Computed values

DFT (r2SCAN) gives InGaSeTe (space group Ima2, orthorhombic) ((001) biaxial strain, ε = +0.75%) a ΔE vs. the undeformed cell of 0.491 meV/atom and a mean in-plane stress (negative in compression) of 0.410 GPa.
SevenNet-l3i5 (machine-learned potential) gives GaAlP2 (space group P-4m2) (+1% biaxial strain in the (001) plane, other dimensions held) a ΔE vs. the undeformed cell of 2.248 meV/atom and a mean in-plane stress (negative in compression) of 1.690 GPa.